Calculated properties

1. HfTaMoRu in P4mm: SevenNet-l3i5 (machine-learned potential) elastic constant C44 28.03 GPa, Poisson's ratio (Hill average) 0.417, longitudinal speed of sound in a polycrystal 4.047 km/s, transverse speed of sound in a polycrystal 1.526 km/s, elastic Debye temperature 200.3 K
2. GaBiS3 in P21/m: PBE0 calculated band gap 2.5 eV
3. ScRhPt2 in P4/mmm, +1% uniaxial strain along [100]: DFT-HSE06 (remark: without LO-TO splitting) highest zone-center phonon frequency 244 cm-1
4. NaLiS2 in P-6m2: DFT (LDA) (remark: doubtful: the gap is so narrow that the bands may be crossed or inverted) calculated smallest direct gap 0.795 eV
5. B3P2N in P3m1: DFT-HSE06 (remark: without LO-TO splitting) highest zone-center phonon frequency 1143 cm-1
6. BaHfSb2 in R-3m: PET-OMat-S (machine-learned potential) shear modulus (Hill average) 26.63 GPa, Young's modulus (Hill average) 67.65 GPa, elastic constant C11 78.91 GPa, elastic constant C12 24.08 GPa, elastic constant C13 38.80 GPa, elastic constant C33 83.17 GPa
7. NaYIn2Br6 in R3: mTASK (remark: doubtful) hole mass (harmonic mean over directions) 4.125 m_e
8. lanthanum yttrium oxide in P-3m1: G0W0+BSE refractive index at 589 nm with excitons 2.153